Calculated properties

crystal, symmetry, theory, magnetization M [μB per atom]
orthorhombic cobalt(IV) fluoride, Cmce, r2SCAN+U, 0.0
VFe3, Fm-3m, PBE, 1.2
tetragonal bismuth orthoniobate, I4₁/a, r2SCAN+rVV10, 0.0
cubic barium monoferrite, F-43m, r2SCAN+U, 0.0